Simulation summary

Formula  Space group  System  Functional  Remark  Result
Al2Ti  Cmmm  0.2 at.% excess Al, with the a axis shorter than b  r2SCAN + dilute-defect thermodynamics  this method missed its lab check on diffusion in compounds; a lower path may exist; uses lower magnetic states in which it wasn't relaxed  effective Ea of diffusion by the divacancy mechanism at 300 °C, a direction, sum of formation and migration energies 4.23 eV; effective activation energy for Ti interstitial-mediated diffusion along the a axis at 300 °C (formation + migration) 6.26 eV
Al5Mo  R-3c  0.2 at.% excess Mo  r2SCAN + dilute-defect thermodynamics  this method missed its lab check on diffusion in compounds; a lower path may exist  Q_eff for basal-plane diffusion via divacancies at 300 °C, E_f + Em 7.36 eV; effective activation energy for Mo interstitial-mediated diffusion in the basal plane at 300 °C (formation + migration) 5.43 eV
Al1 Mo3  Pm-3n  Al-rich by 0.2 at.%  PBEsol + dilute-defect thermodynamics  the same calculation in r2SCAN missed its lab check on diffusion in compounds; a lower path may exist  Q2V,eff at 300 °C (E_f,2V + Em,2V) 8.68 eV
AuAl2  Fm-3m  0.2 at.% excess Al  RPBE + dilute-defect thermodynamics  the same calculation in r2SCAN missed its lab check on diffusion in compounds; a lower path may exist  Q2V,eff at 300 °C (E_f,2V + Em,2V) 3.49 eV
cobalt monosilicide  P213  Co-rich by 0.2 at.%  PBEsol + dilute-defect thermodynamics  the same calculation in r2SCAN missed its lab check on diffusion in compounds; a lower path may exist  Q2V,eff at 300 °C (E_f,2V + Em,2V) 4.39 eV
dinickel silicide  Pnma  Si-rich by 0.2 at.%  RPBE + dilute-defect thermodynamics  the same calculation in r2SCAN missed its lab check on diffusion in compounds; a lower path may exist  effective activation energy for divacancy-mediated diffusion along the b axis at 300 °C (formation + migration) 3.28 eV